Computed values

We ran PBEsol on SiC: 4H-SiC with 3 Cl and 1 Si added, in charge state +2, structure e10ee6 and found that its energy from the start is -2.45 eV.